DFT (PBEsol) predicts that N on the O site (site 2 of 3) in Al2O3 (R3m) (sublattice concentration 1/21) has a unit-cell edge length a of 3.021 angstrom, a c-axis lattice parameter of 17.36 angstrom, an average distance from the dopant site to its 4 nearest neighbors of 2.032 angstrom and an atomic volume change ΔΩ/Ω0 of 0.827 %.
r2SCAN meta-GGA gives Nb substituting for Mo in Na2MoO4 (Fd-3m) (1 in 8) a unit-cell edge length a of 9.086 angstrom, an average distance from the dopant site to its 4 nearest neighbors of 1.856 angstrom and an atomic volume change ΔΩ/Ω0 of 0.630 %.
DFT (PBEsol) gives ZrWC2 (P-6m2) a unit-cell edge length a of 3.036 angstrom, a c-axis lattice parameter of 5.779 angstrom, a volumetric mass density of 10.77 g/cm3, an avg. NN distance rNN of 2.232 angstrom and a separation of the closest pair of atoms of 2.190 angstrom.
DFT (PBE) gives Pd on the Co site in fluorite-type CoSi2 (25% Pd substitution) a unit-cell edge length a of 5.476 angstrom, an average distance from the dopant site to its 8 nearest neighbors of 2.468 angstrom and an atomic volume change ΔΩ/Ω0 of 5.960 %.
r²SCAN+D3(BJ) gives Sb substituting for S (3-fold site) in Bi2S3 (R-3m) (8.33% Sb) a unit-cell edge length a of 4.038 angstrom, a c-axis lattice parameter of 27.92 angstrom, an average distance from the dopant site to its 3 nearest neighbors of 2.992 angstrom and an atomic volume change ΔΩ/Ω0 of 0.779 %.
DFT (PBE) predicts that I substituting for Se (site 2 of 5) in Cd4Hg2SSe5 (P3m1) (1 in 15) has a unit-cell edge length a of 4.415 angstrom, a c-axis lattice parameter of 21.54 angstrom, an average distance from the dopant site to its 4 nearest neighbors of 3.090 angstrom and an atomic volume change ΔΩ/Ω0 of 2.482 %.
DFT (PBEsol) gives RuIr (P-6m2) a unit-cell edge length a of 2.709 angstrom, a c-axis lattice parameter of 4.310 angstrom, a volumetric mass density of 17.78 g/cm3, an avg. NN distance rNN of 2.663 angstrom and a separation of the closest pair of atoms of 2.663 angstrom.
r2SCAN meta-GGA gives Sn2Si4CGe5 (P1) a unit-cell edge length a of 3.925 angstrom, a unit cell dimension b of 6.796 angstrom and a c-axis lattice parameter of 10.33 angstrom.
r2SCAN meta-GGA predicts that Bi on the Li site in LiPt2 (Fd-3m) (25% Bi substitution) has a unit-cell edge length a of 7.479 angstrom, an average distance from the dopant site to its 16 nearest neighbors of 3.184 angstrom and an atomic volume change ΔΩ/Ω0 of 4.105 %.
r2SCAN meta-GGA gives Ag on the Si site (site 2 of 2) in ordered Sn0.25Si0.75O2 (Cmmm) (sublattice concentration 1/6) a unit-cell edge length a of 6.187 angstrom, a unit cell dimension b of 6.462 angstrom, a c-axis lattice parameter of 5.696 angstrom, an average distance from the dopant site to its 6 nearest neighbors of 2.032 angstrom and an atomic volume change ΔΩ/Ω0 of 7.628 %.
DFT (PBE) predicts that Ti3WCN (Imm2) has a unit-cell edge length a of 4.144 angstrom, a unit cell dimension b of 4.284 angstrom and a c-axis lattice parameter of 8.708 angstrom.
DFT (PBEsol) gives As substituting for Si in ThCo2Si2 (I4/mmm) (1 in 10) a unit-cell edge length a of 4.000 angstrom, a c-axis lattice parameter of 9.578 angstrom, an average distance from the dopant site to its 5 nearest neighbors of 2.396 angstrom and an atomic volume change ΔΩ/Ω0 of 0.539 %.